{"formula": "rhombohedral LaAlO3", "sg": "#167", "case": "Li_Al, under the most favourable growth conditions for the dopant, Δμ_Li = -2.47 eV and Δμ_Al = -7.22 eV relative to the elemental phases", "xc": "r2SCAN with HSE06 band edges", "remark": "not checked against measurements", "defect formation energy of the 0 charge state for EF at the valence band edge [eV]": 3.27, "defect formation energy of the -2 charge state for EF at the valence band edge [eV]": 4.56, "formation energy (EF = Eg/2) [eV]": -0.76}
{"formula": "cubic BAs", "case": "H_i-C_As, charge 0, C3v symmetry, local vibrational mode: the 9th highest of 9, degenerate, in a phonon gap", "xc": "r2SCAN", "remark": "its lab check passed, but had no case like this", "harmonic vibrational frequency shift on substituting ¹³C for the defect's ¹²C [cm-1]": -5.3, "isotopic shift of the harmonic frequency on replacing ¹¹B with ¹⁰B at one site 1.42 Å from the H atom of the defect [cm-1]": 10.1}
{"formula": "a shorted capacitor of polar (Pca21) Hf0.5Zr0.5O2 (001) between W(110) electrodes", "case": "8 cation planes thick, ordered alloy, bcc W strained to fit the film, abrupt single-domain model, polarization counted from cubic fluorite, with Ti in place of the metal of the electrode's first plane at its top interface, polarized away from the top interface", "xc": "LDA on r2SCAN+rVV10 geometries", "remark": "not checked against measurements", "electric field in the film perpendicular to the interfaces (positive in the polarisation direction) [MV/cm]": 4.6}
{"formula": "Si3H8 adsorbed on Si-terminated IrSi(011) (axes b < a < c) with 8.9 Cl per nm² adsorbed beforehand", "case": "surface cell area 1.57 nm²", "xc": "rev-vdW-DF2", "remark": "this method missed its lab check on clean surfaces; an adsorbed state may be short-lived; it may split as it lands; it binds differently on the clean surface", "adsorption energy penalty vs. the clean surface (positive = weaker binding) [eV]": 0.20}
{"formula": "decomposition of surface-bound SiH2(CH3)2 to surface-bound SiH(CH3)2 and hydrogen adatom on Ni(111)", "xc": "optB88-vdW//rev-vdW-DF2", "remark": "the same calculation in rev-vdW-DF2 missed its lab check; it probably has a faster way to split; no saddle was found on the path", "barrier along the proposed path, relative to the adsorbed reactant [eV]": 0.00, "barrier along the proposed path, relative to the gas-phase reactant [eV]": -0.41}
{"formula": "amorphous SiO2 surface with 1.4 free OH/nm²", "case": "etch step (*O)2SiF2 + HF(g) + NH3(g) → (*O)SiF3 + *OH + NH3(g) (HF breaking the Si-O back bond, with NH3 as the proton's relay; once the site has reacted with 1 HF), at the silicon atom that originally has 1.58 and 1.58 Å Si-F bonds and 1.59 and 1.60 Å Si-O bonds, losing the 1.60 Å bond, 1.45 nm² per cell", "xc": "HSE06-D3(BJ)//r2SCAN+rVV10 with a ωB97M-V cluster correction", "remark": "not checked against measurements; one patch of a glass that a learned potential made; one site of one small amorphous model; the surface is metastable, as it has a lower form", "ΣE(isolated products) − ΣE(isolated reactants) [eV]": -0.36, "ΔE (separated reactants → adsorbed products) [eV]": -0.98}
{"formula": "gas-phase formation of W(NH2)4Cl and HCl from W(NH2)3Cl2 and NH3 by protonolysis", "xc": "PBE0-D3(BJ)//ωB97X-D3(BJ)", "remark": "the same calculation in ωB97M-V missed its lab check on transition metals' reaction enthalpies; strong spin-orbit coupling is left out", "molar reaction enthalpy ΔrH at T = 298 K [kJ mol⁻¹]": 55.9}
{"formula": "surface reaction HCOOH_ads → COOH_ads + H_ads on Ru(0001) with 2.9 × 10¹⁴ cm⁻² of preadsorbed CH2CHCH2", "case": "surface cell area 1.02 nm²", "xc": "harmonic transition-state theory on r2SCAN+rVV10//rev-vdW-DF2", "remark": "the same calculation in rev-vdW-DF2 missed its lab check on clean surfaces' barriers; any barrier to entering the layer is left out", "log10 of the reactive sticking coefficient at 300 °C, neglecting site blocking by the layer": 0.0}
{"formula": "B4 ZnO", "case": "Rh_Zn, charge +1, spin 1, about C3v symmetry, nucleus: Zn with 4 O at 1.96 to 1.97 Å, 3.34 Å from the atom with the most spin, mean of 6 alike", "xc": "PBEsol on HSE06 geometries", "CQ(⁶⁷Zn) [MHz]": 6.78, "local spin population from Voronoi analysis [electrons]": 0.013}
{"formula": "amorphous Ga-Zn oxide (Ga:Zn = 1:1)", "case": "Zn atom (bonded to 4 O; 3.07 Å from the defect) at interstitial H (charge +1; as a hydroxyl; nearest metals Ga at 2.4 Å, Ga at 2.5 Å, Ga at 2.6 Å, Zn at 2.9 Å and Zn at 3.1 Å)", "xc": "LAK on r2SCAN geometries", "remark": "such values missed their lab check; a learned potential made the glass; includes a lasting rearrangement of the glass", "C_Q(⁶⁷Zn) [MHz]": 26.3}
{"formula": "Si substituted at the W position in non-crystalline W36Si14N50", "case": "unweighted average over sites", "xc": "RPBE on r2SCAN geometries", "remark": "not checked against measurements; a learned potential made the glass; sites were chosen for an easy hop of the host's atom", "solute–vacancy binding energy for an adjacent W vacancy (positive = attraction) [eV]": 0.23}
{"formula": "amorphous In-Ga-Zn oxide (In:Ga:Zn = 1:4:1)", "case": "O atom (bonded to 1 In and 2 Ga; 2.55 Å from the defect) at an O vacancy holding one H (charge -1; as H on metal; the missing O was bonded to 3 Ga; nearest metals Ga at 1.7 Å, Ga at 1.7 Å, Ga at 1.7 Å, Ga at 3.5 Å and Ga at 3.7 Å)", "xc": "r2SCAN", "remark": "such values missed their lab check; a learned potential made the glass; metals trap two of the electrons, and in HSE06 such forms are almost never as stable as charge +1", "C_Q(¹⁷O) [MHz]": 6.43, "quadrupole asymmetry parameter η": 0.25}
{"formula": "zinc-blende GaP", "case": "B_i, in the lowest-energy configuration along its migration path", "xc": "PBEsol", "remark": "a rival form or path lies close; not checked against measurements", "Ω_rel for q = -1 with EF at the valence-band maximum [Å^3]": 8.3, "relaxation volume for q = -1, EF at the CBM [Å^3]": 11.7}
{"formula": "reaction Ir(MeCp)(cod)* → Ir(cyclo[C(CH2)CHCHCHCH])(cod)* + H* on Ir(211) precovered with 1.1 (MeCp) per nm²", "case": "1.82 nm² cell, cod: 1,5-cyclooctadiene", "xc": "harmonic transition-state theory on RPBE//rev-vdW-DF2", "remark": "may be too fast, as any rise to the separated fragments isn't counted", "log10 of the reactive sticking coefficient at 300 °C, neglecting site blocking by the layer": -9.5}
{"formula": "theta-Al2O3", "case": "Va_Al-N_O, charge +1, spin 1/2, on the Al site with 4 O at a mean 1.77 Å and the O site with 3 Al at a mean 1.83 Å, about C1 symmetry, nucleus: Al with 6 O at 1.83 to 2.07 Å, 3.12 Å from the atom with the most spin", "xc": "HSE06", "remark": "the isotropic part lacks core polarization", "isotropic ²⁷Al HFCC [MHz]": 15.9, "b(²⁷Al) = (A∥ − A_iso)/2 [MHz]": 2.45}
{"formula": "wurtzite GaN", "sg": "#186", "case": "Si_Ga-Fe_Ga, charge 0, C1 symmetry, atom: the defect's Si, with 4 N as neighbours", "xc": "r2SCAN", "largest eigenvalue of the on-site force-constant matrix (all other atoms held fixed) [eV/Å²]": 33.6, "intermediate principal value of the onsite force-constant tensor Φii (all other atoms clamped) [eV/Å²]": 28.7, "lowest eigenvalue of the single-atom Hessian (all other atoms frozen) [eV/Å²]": 27.8}
{"formula": "a-In-Ga-O (cation ratio In:Ga = 3:1)", "case": "In atom (bonded to 5 O; 3.44 Å from the defect) at an O vacancy (charge +2; the missing O was bonded to 3 In; nearest metals In at 2.5 Å, In at 2.6 Å, In at 2.9 Å, Ga at 3.1 Å and In at 3.2 Å)", "xc": "LAK on r2SCAN geometries", "remark": "such values missed their lab check, which had only other elements; a learned potential made the glass; includes a lasting rearrangement of the glass", "¹¹⁵In nuclear quadrupole coupling constant (C_Q) [MHz]": -312}
{"formula": "Si(110) surface with each topmost Si atom bonded to one H atom", "case": "etch step (*Si)(*SiH)2Si• + NF3(g) → (*Si)(*SiH)2SiF + NF2(g) (the dangling bond taking F from NF3), 1.25 nm² surface cell", "xc": "HSE06-D3(BJ)//r2SCAN+rVV10 with a CCSD(T) cluster correction", "remark": "not checked against measurements", "adsorption energy of the pre-reaction complex (negative if exothermic) [eV]": -0.10, "ΣE(isolated products) − ΣE(isolated reactants) [eV]": -3.33, "ΔE (separated reactants → adsorbed products) [eV]": -3.43, "desorption energy E_des of the volatile product [eV]": 0.10}
{"formula": "the reaction SiI3N(CH3)2* → SiI2N(CH3)2* + I* on Mo/Si-terminated tetragonal MoSi2(110)", "xc": "r2SCAN+rVV10//rev-vdW-DF2", "remark": "not checked against measurements; an adsorbate has partly split", "reaction energy with each species adsorbed separately [eV]": -1.07}
{"formula": "amorphous 3:1:1 indium-gallium-zinc oxide", "case": "In atom (bonded to 6 O; 3.51 Å from the defect) at an O vacancy (charge 0; the missing O was bonded to 3 In and 1 Zn; nearest metals In at 2.0 Å, In at 2.1 Å, Zn at 2.5 Å, In at 2.7 Å and Zn at 2.9 Å)", "xc": "r2SCAN", "remark": "not checked against measurements; a learned potential made the glass; it may ionize in a larger cell; with the core hole its sign may differ", "In 1s binding energy shift without final-state effects, relative to the In average in the defect-free film [eV]": -0.21, "initial-state contribution to the In 1s binding energy shift, referenced to the same atom with no defect present [eV]": 0.01}
{"formula": "glassy Ga2O3", "case": "reaction Ga-O + HF → Ga-F + H-O of one molecule with one Ga-O bond, representative scissile bond of 1.84 Å, attacked Ga center 5-fold coordinated by O, departing O 3-fold by Ga, angled 99° and 129° from that bond", "xc": "rev-vdW-DF2 on r2SCAN+rVV10 geometries", "remark": "not checked against measurements; a learned potential made the glass; other bonds change too; the search is unsure in glasses with a metal", "pre-reaction complex (PRC) formation energy from the free gas molecule and the empty glass host [eV]": -0.59}
{"formula": "amorphous 1:2:1 indium-gallium-zinc oxide", "case": "O atom (bonded to 1 In, 2 Ga and 1 Zn; 2.67 Å from the defect) at an O vacancy holding one H (charge -1; as H on metal; the missing O was bonded to 1 In and 2 Ga; nearest metals Ga at 1.7 Å, Ga at 2.1 Å, Ga at 2.5 Å, In at 3.2 Å and In at 3.4 Å)", "xc": "HSE06 on r2SCAN geometries", "remark": "such values missed their lab check; a learned potential made the glass; metals trap two of the electrons, and in HSE06 such forms are almost never as stable as charge +1; includes a lasting rearrangement of the glass", "C_Q(¹⁷O) [MHz]": 1.76}
{"formula": "amorphous 1:3:2 indium-gallium-zinc oxide", "case": "O atom (bonded to 1 In, 1 Ga and 2 Zn; 2.86 Å from the defect) at an O vacancy (charge +2; the missing O was bonded to 1 In and 2 Ga; nearest metals In at 2.2 Å, Ga at 2.4 Å, Ga at 2.8 Å, Ga at 2.9 Å and Zn at 3.0 Å)", "xc": "HSE06 on r2SCAN geometries", "remark": "such values missed their lab check; a learned potential made the glass", "C_Q(¹⁷O) [MHz]": -2.48}
{"formula": "cubic MgO", "sg": "#225", "case": "Va_O-Ti_Mg, charge +1, spin 1/2, about C2v symmetry, nucleus: Mg with 5 O at 2.06 to 2.10 Å, 4.23 Å from the atom with the most spin", "xc": "DD-PBE0 on HSE06 geometries", "remark": "the isotropic part lacks core polarization", "A_iso(²⁵Mg) [MHz]": 3.07, "²⁵Mg axial hyperfine parameter b (A∥ = a + 2b) [MHz]": 0.17}